First-principles data

orthorhombic Ti3SiN (Cmcm) was studied in r²SCAN, where its second-order elastic constant C11 equals 286 GPa, its second-order elastic constant C12 equals 142 GPa, its second-order elastic constant C13 equals 125 GPa, its second-order elastic constant C22 equals 271 GPa, its second-order elastic constant C23 equals 116 GPa and its second-order elastic constant C33 equals 384 GPa.
monoclinic Ca2Ir2InGa3 (Cm) was studied in r²SCAN, where its second-order elastic constant C44 equals 63.9 GPa, its second-order elastic constant C55 equals 35.3 GPa, its second-order elastic constant C66 equals 29.4 GPa, its second-order elastic constant C15 equals 2.5 GPa, its second-order elastic constant C25 equals 0.8 GPa and its second-order elastic constant C35 equals -3.0 GPa.
rhombohedral Ba3Bi(BO3)3 (R-3) was studied in r²SCAN, where its second-order elastic constant C15 equals 8.4 GPa.
monoclinic Ni2Pd3O8 (C2/m) was studied in r2SCAN+U, where its second-order elastic constant C11 equals 175 GPa, its second-order elastic constant C12 equals 85.3 GPa, its second-order elastic constant C13 equals 120 GPa, its second-order elastic constant C22 equals 311 GPa, its second-order elastic constant C23 equals 115 GPa and its second-order elastic constant C33 equals 289 GPa.
Within r²SCAN, monoclinic Ta2NbW2Mo4 (C2/m) is found to have a second-order elastic constant C46 of 1.2 GPa.
Within r²SCAN, tetragonal BaNiIrSi2 (I-4m2) is found to have a second-order elastic constant C11 of 142 GPa, a second-order elastic constant C12 of 32.1 GPa, a second-order elastic constant C13 of 61.4 GPa, a second-order elastic constant C33 of 77.6 GPa, a second-order elastic constant C44 of 49.0 GPa and a second-order elastic constant C66 of 35.7 GPa.
tetragonal Ir2CrAl (I4/mmm) was studied in r²SCAN, where its second-order elastic constant C11 equals 408 GPa, its second-order elastic constant C12 equals 142 GPa, its second-order elastic constant C13 equals 204 GPa, its second-order elastic constant C33 equals 345 GPa, its second-order elastic constant C44 equals 167 GPa and its second-order elastic constant C66 equals 175 GPa.
Within r²SCAN, monoclinic HfZr6Rh2 (C2/m) is found to have a second-order elastic constant C11 of 190 GPa, a second-order elastic constant C12 of 94.1 GPa, a second-order elastic constant C13 of 80.3 GPa, a second-order elastic constant C22 of 177 GPa, a second-order elastic constant C23 of 86.7 GPa and a second-order elastic constant C33 of 170 GPa.